Calculated properties

Au3BiTe4 (C2/m, no. 12), in the unit cell of Ag3BiTe4
functional: DFT-PBEsol
wavenumber of the lowest-lying optical phonon at the Brillouin zone centre (negative if imaginary): -49.03 cm⁻¹